Simulation summary

Compound; Space group; System; Theory; Remark; Result
CuAlSnO4; Imma; -; DFT (PBEsol); -; volume per atom 11.1 Å3/atom
Sn2GeSiO8; C2/m, no. 12; -; DFT (PBEsol); -; formation energy from the elements -1.83 eV atom⁻¹
GaSbP6; R3m, no. 160; Pb-on-Ga substitution, +2% biaxial strain in the (0001) plane (indexed on the ordered cell), 1 in 4; DFT (r2SCAN); doubtful: it includes the strain energy of another functional's geometry; substitution energy E_sub -0.05 eV
BiNbLi2O6; R3, no. 146; Zr-on-Bi substitution, 1 out of 4; DFT-LDA; -; "a-axis lattice constant 5.285 Å; unit cell dimension c 13.91 Å; mean dopant-site bond length (CN = 6) 2.087 Å; ΔV_atom/V_atom -0.761 %"